DFT results

- MgLaSn [P63/mmc]: r²SCAN average DOS within approximately ±0.4 eV of the Fermi level 0.277 states/eV per atom
- ordered MnAs0.5Sb0.5 [P-6m2]: r²SCAN unit-cell edge length a 3.925 Å, cell length c 5.900 Å, ρ 6.467 g/cm^3, avg. NN distance rNN 2.681 Å, minimum interatomic distance 2.656 Å
- hafnium zirconium boride HfZr2B6 [P-31m], neutral Zr vacancy (VZr), supercell of 27 atoms: SG4 average DOS within approximately ±0.4 eV of the Fermi level 0.184 states/eV per atom
- antiperovskite Cr3NAs: TM (remark: doubtful: the cells may be in different spin or electronic states, so their differences needn't come from the stated change) average DOS within approximately ±0.4 eV of the Fermi level 0.785 states/eV per atom, spin polarisation near the Fermi level -14.12 %, largest single-site spin moment (m_max) 1.216 μ_B